r²SCAN+rVV10 run on SnCl₄·5H₂O (C2/c, #15) finished: 44 component of the elastic stiffness tensor in Voigt notation = 8.9 GPa, 55 component of the elastic stiffness tensor in Voigt notation = 7.2 GPa, 66 component of the elastic stiffness tensor in Voigt notation = 4.2 GPa, 15 component of the elastic stiffness tensor in Voigt notation = 0.1 GPa, 25 component of the elastic stiffness tensor in Voigt notation = 0.4 GPa, 35 component of the elastic stiffness tensor in Voigt notation = -4.7 GPa
r2SCAN run on In₃ScS₆ (P2₁/m, #11) finished: 11 component of the elastic stiffness tensor in Voigt notation = 130 GPa, 12 component of the elastic stiffness tensor in Voigt notation = 53.7 GPa, 13 component of the elastic stiffness tensor in Voigt notation = 55.1 GPa, 22 component of the elastic stiffness tensor in Voigt notation = 125 GPa, 23 component of the elastic stiffness tensor in Voigt notation = 36.4 GPa, 33 component of the elastic stiffness tensor in Voigt notation = 100 GPa
r2SCAN run on Ti₄MnN₅ (I4/mmm, #139) finished: 11 component of the elastic stiffness tensor in Voigt notation = 523 GPa, 12 component of the elastic stiffness tensor in Voigt notation = 164 GPa, 13 component of the elastic stiffness tensor in Voigt notation = 143 GPa, 33 component of the elastic stiffness tensor in Voigt notation = 475 GPa, 44 component of the elastic stiffness tensor in Voigt notation = 170 GPa, 66 component of the elastic stiffness tensor in Voigt notation = 218 GPa
r2SCAN run on Mo₃U₃Cs₄O₂₀ (P1, #1) finished: 24 component of the elastic stiffness tensor in Voigt notation = -8.4 GPa, 25 component of the elastic stiffness tensor in Voigt notation = 6.1 GPa, 26 component of the elastic stiffness tensor in Voigt notation = 0.1 GPa, 34 component of the elastic stiffness tensor in Voigt notation = -8.4 GPa, 35 component of the elastic stiffness tensor in Voigt notation = 11.2 GPa, 36 component of the elastic stiffness tensor in Voigt notation = -0.3 GPa
r2SCAN run on Y6As2P3Se (C2/m) finished: 46 component of the elastic stiffness tensor in Voigt notation = -8.6 GPa
r2SCAN run on AgScCr2O8·2H2O (P-1) finished: 24 component of the elastic stiffness tensor in Voigt notation = -9.6 GPa, 25 component of the elastic stiffness tensor in Voigt notation = 4.8 GPa, 26 component of the elastic stiffness tensor in Voigt notation = -5.6 GPa, 34 component of the elastic stiffness tensor in Voigt notation = 5.7 GPa, 35 component of the elastic stiffness tensor in Voigt notation = 6.6 GPa, 36 component of the elastic stiffness tensor in Voigt notation = -3.4 GPa
r2SCAN run on YBaSi₄ (Pbam, #55) finished: 44 component of the elastic stiffness tensor in Voigt notation = 51.3 GPa, 55 component of the elastic stiffness tensor in Voigt notation = 48.8 GPa, 66 component of the elastic stiffness tensor in Voigt notation = 24.2 GPa
r²SCAN+U run on TiMn₃MgO₈ (Cm, #8) finished: 44 component of the elastic stiffness tensor in Voigt notation = 42.1 GPa, 55 component of the elastic stiffness tensor in Voigt notation = 71.6 GPa, 66 component of the elastic stiffness tensor in Voigt notation = 52.7 GPa, 15 component of the elastic stiffness tensor in Voigt notation = -19.7 GPa, 25 component of the elastic stiffness tensor in Voigt notation = 16.5 GPa, 35 component of the elastic stiffness tensor in Voigt notation = -16.5 GPa
r2SCAN run on BaB₂S₃O₁₃ (Pnma, #62) finished: 11 component of the elastic stiffness tensor in Voigt notation = 84.8 GPa, 12 component of the elastic stiffness tensor in Voigt notation = 10.5 GPa, 13 component of the elastic stiffness tensor in Voigt notation = 15.2 GPa, 22 component of the elastic stiffness tensor in Voigt notation = 58.9 GPa, 23 component of the elastic stiffness tensor in Voigt notation = 4.6 GPa, 33 component of the elastic stiffness tensor in Voigt notation = 133 GPa
r2SCAN run on potassium tantalate (KTaO₃) (Pm3̄m, #221) finished: 11 component of the elastic stiffness tensor in Voigt notation = 462 GPa, 12 component of the elastic stiffness tensor in Voigt notation = 82.8 GPa, 44 component of the elastic stiffness tensor in Voigt notation = 108 GPa [experiment: C11 = 431 GPa (cubic, single crystal, 298 K), C12 = 103 GPa (cubic, single crystal, 298 K), C44 = 107.1 GPa]
r2SCAN run on Sn₃Rh₂Ca₂ (C2/m, #12) finished: 46 component of the elastic stiffness tensor in Voigt notation = -0.7 GPa
r²SCAN+U+rVV10 run on C₁₄H₂₈CoNa₂O₂₀ (P1̄, #2) finished: 44 component of the elastic stiffness tensor in Voigt notation = 16.0 GPa, 55 component of the elastic stiffness tensor in Voigt notation = 15.5 GPa, 66 component of the elastic stiffness tensor in Voigt notation = 9.5 GPa, 14 component of the elastic stiffness tensor in Voigt notation = -1.7 GPa, 15 component of the elastic stiffness tensor in Voigt notation = -2.2 GPa, 16 component of the elastic stiffness tensor in Voigt notation = 3.7 GPa